Simulation summary

Calculations on bis(cyclopentadienyl)ruthenium adsorbed on amorphous SiO2 with 4.1 OH per 100 Å² of surface (1.45 nm² surface unit cell) with transition-state theory on HSE06-D3(BJ)//r²SCAN+rVV10 (remark: not checked against measurements; one patch of a glass that a learned potential made; the slab has a lower form) yield an Arrhenius activation energy for molecular desorption (250 °C) of 0.94 eV, a decadic logarithm of the molecular desorption rate constant in s⁻¹ at 150 °C of 5.4, a decadic logarithm of the molecular desorption rate constant in s⁻¹ at 250 °C of 7.5, a decadic logarithm of the molecular desorption rate constant in s⁻¹ at 350 °C of 9.0 and a decadic logarithm of the molecular desorption rate constant in s⁻¹ at 450 °C of 10.0.
Calculations on methoxo(methyl)bis(methylcyclopentadienyl)hafnium adsorbed on a full inhibitor layer of pyridine (bound by pyridine → pyridine*; 2.5 per nm²), less one molecule per cell, on bare Ru(0001) (1.57 nm² cell) with transition-state theory on rev-vdW-DF2//r²SCAN+rVV10 (remark: not checked against measurements; with estimated vibrations) yield an Arrhenius activation energy for molecular desorption (250 °C) of 1.31 eV, a decadic logarithm of the molecular desorption rate constant in s⁻¹ at 150 °C of 5.7, a decadic logarithm of the molecular desorption rate constant in s⁻¹ at 250 °C of 8.8 and a decadic logarithm of the molecular desorption rate constant in s⁻¹ at 350 °C of 10.8.
With transition-state theory on r²SCAN+rVV10, we obtain for bis(ethylcyclopentadienyl)ruthenium adsorbed on a full inhibitor layer of butylamine (bound by BuNH2 → C4H11N*; 1.7 per nm²), less one molecule per cell, on amorphous Si3N4 with 4.3 NH2 and 4.3 NH per nm² (1.16 nm² cell) (remark: not checked against measurements; one patch of a glass that a learned potential made; the slab has a lower form; with estimated vibrations) an Arrhenius activation energy for molecular desorption (250 °C) of 0.93 eV, a log10 of the frequency factor for molecular desorption in s⁻¹ at 250 °C of 18.2, a decadic logarithm of the molecular desorption rate constant in s⁻¹ at 150 °C of 7.1, a decadic logarithm of the molecular desorption rate constant in s⁻¹ at 250 °C of 9.3 and a decadic logarithm of the molecular desorption rate constant in s⁻¹ at 350 °C of 10.7.